DFT results

r²SCAN+rVV10 run on H2O2 on clean Si0.5Ge0.5(100)-p(2×2) with buckled dimers, non-dissociative adsorption, θ = 0.82 nm⁻² (remark: one random arrangement of the alloy; at best metastable, as a reacted form is lower in r2SCAN+rVV10) finished: net Bader charge on the adsorbate = -0.16 e, vacuum level shift on adsorption = -0.13 eV
r²SCAN+rVV10 run on H2S adsorbed on hydroxylated MgO(111), with 13.1 bridging OH per nm², non-dissociative adsorption, θ = 1.09 nm⁻² finished: net Bader charge on the adsorbate = -0.06 e, vacuum level shift on adsorption = 0.83 eV